DFT results

Compound	System	Method	Result
Se(SiMe3)2 adsorbed on α-cristobalite SiO2(101) with 4.9 single silanols per nm²	undissociated, 0.61 molecules/nm²	r2SCAN+rVV10	deformation energy of the surface 0.17 eV; deformation energy of the adsorbate 0.04 eV; interaction energy of the deformed adsorbate and surface -1.04 eV; nonlocal dispersion term of the adsorption energy -0.44 eV
HfCl4 on a Si(100)-(2×1) slab whose dimer atoms each carry one Cl	undissociated, 0.85 molecules/nm²	r2SCAN+rVV10	deformation energy of the surface 0.00 eV; deformation energy of the adsorbate 0.01 eV; interaction energy of the deformed adsorbate and surface -0.35 eV; nonlocal dispersion term of the adsorption energy -0.25 eV; zero-point energy change on adsorption 0.01 eV; highest harmonic wavenumber of the adsorbate 397 cm-1
bis(1-dimethylamino-2-propoxo)copper adsorbed on hydroxylated α-Al2O3(0001), with 15.3 bridging OH per nm²	undissociated, 0.73 molecules/nm²	r2SCAN+rVV10	deformation energy of the surface 0.36 eV; deformation energy of the adsorbate 0.57 eV; interaction energy of the deformed adsorbate and surface -2.41 eV; nonlocal dispersion term of the adsorption energy -0.88 eV